Calculated properties

Crystal & Symmetry & System & Method & Result \\
\hline
ordered Ba$_{0.25}$Sr$_{0.25}$Ca$_{0.5}$Se & P2/m & (111) slab, terminated by BaSrCa$_2$Se$_4$ over BaSrCa$_2$Se$_4$, from the bulk band edges & HSE06 & ionization potential (IP) 4.96 eV \\
Ag2Al2Se3S & C2 & (001) surface, ending in Se over Al and, on the other side, ending in Ag over Se & r2SCAN & mean specific surface energy 0.44 J/m²; occupied surface-state energy referenced to the valence band top 0.13 eV; mean direction-averaged surface stress (tensile positive) 0.1 N/m \\